Computed values

- clean β-Ga2O3(010) slab, surface Ga atom (bonded to 3 O, and to O of the adsorbate; 0.2 Å below the adsorbate-free surface's top heavy atom) beside intact adsorbed hexafluoroacetylacetone (enol), coverage = 0.73/nm2: r²SCAN ΔSCF on r²SCAN+rVV10 geometries (remark: its lab check passed, but had no case like this; the surface is metastable, as it has a lower form; at best metastable, as a reacted form is lower; a bond of the surface opens) core-level Ga 2p3/2 binding-energy shift (relative to the substrate's own line) 0.06 eV, initial-state part of the Ga 2p3/2 shift (relative to the substrate's own line) 0.05 eV, final-state (screening) part of the Ga 2p3/2 shift (relative to the substrate's own line) 0.01 eV
- GaN(10-10), with one OH on each top Ga and one H on each top N, surface Ga atom (bonded to 3 N, and to Cl of the adsorbate; 1.7 Å below the adsorbate-free surface's top heavy atom) beside reacted SiMe3Cl (split into C3H10OSi (with OH from the slab, with no bond to the surface) and Cl (on Ga)), coverage 1.01 per nm²: r²SCAN ΔSCF on r²SCAN+rVV10 geometries (remark: its lab check passed, but had no case like this; other products may be lower) core-level Ga 2p3/2 binding-energy shift (relative to the substrate's own line) 0.48 eV, initial-state part of the Ga 2p3/2 shift (relative to the substrate's own line) 0.27 eV, final-state (screening) part of the Ga 2p3/2 shift (relative to the substrate's own line) 0.21 eV